Crystal & Symmetry & Theory & Result \\
\hline
MgAg$_2$SiSe$_4$ & No. 121 & HISS & electron effective mass 0.19 m_e \\
WTaTiC$_3$ & No. 174 & GGA-PBEsol & volume 10.7 Å³/atom \\